RPBE run on Hf2SiGeO8 in Immm (remark: doubtful: it includes the strain energy of another functional's geometry) finished: mixing energy relative to HfSiO₄ and HfGeO₄ in the Cmmm structure = 1.243 meV atom⁻¹